Calculated properties

DD-PBE0 on HSE06 geometries predicts that a complex of a substitutional B impurity at the Si site and a substitutional C impurity at the Si site (B_Si–C_Si) in low quartz (silicon(IV) oxide) (charge 0, spin 1/2, about C1 symmetry, nucleus: O with 2 Si at 1.60 to 1.62 Å, 2.55 Å from the atom with the most spin) has an isotropic ¹⁷O hyperfine coupling a of -16.2 MHz, an axial ¹⁷O hyperfine coupling b (A∥ = a + 2b) of -3.76 MHz, a quadrupole coupling eQVzz/h of ¹⁷O of -5.37 MHz and a net spin on the atom (in its Voronoi cell) of 0.018 electrons.